First-principles data

[DFT-r2SCAN] Pt7Cu (Fm-3m, No. 225), isolated Al solute atom (remark: it replaces Cu): ΔH_sol at saturation = 0.08 eV, solute-induced volume change = 1.3 Å³ per solute atom
[DD-RSH-CAM] Bi6HfO8(PO4)2 (C2, No. 5), V_O defect, 2b site (0, 0.76, 0.5) (remark: further charges may be stable): (+2/0) charge transition level above the VBM = 3.38 eV, (+2/0) charge transition level below the CBM = 1.59 eV
[r2SCAN with HSE06 band edges] tetragonal erbium pyrogermanate, Al_Ge defect (remark: further charges may be stable; 4f levels left out): (0/−1) charge transition level above the VBM = 1.43 eV, (0/−1) charge transition level below the CBM = 4.34 eV
[r2SCAN with HSE06 band edges] Y2ZnO4 (C2/m, No. 12), V_Y defect, Wyckoff 4i, at 0.11 0 0.45 in direct coordinates: zero-phonon transition energy for electron capture by the q = -2 defect = 2.67 eV, E_rel (e⁻ capture at q = -2) = 1.16 eV, mean phonon energy E_ph for capture of an electron by the -2 charge state = 50 meV, Huang–Rhys factor (lower bound) for electron capture in the -2 charge state = 23.4, classical energy barrier to non-radiative electron capture by the defect in charge state -2 = 0.49 eV, free-to-bound emission peak (radiative electron capture, initial q = -2) = 1.51 eV